DFT results

compound & system & theory & remark & segregation energy from substitutional solution in bulk iridium (negative when the solute is bound) [eV] \\
\hline
Co at the Σ3 (112)[1-10] symmetric tilt grain boundary in fcc Ir & substituting on the most open Ir site, one solute atom per 0.72 nm² & r2SCAN meta-GGA & this method missed its lab check & 0.14 \\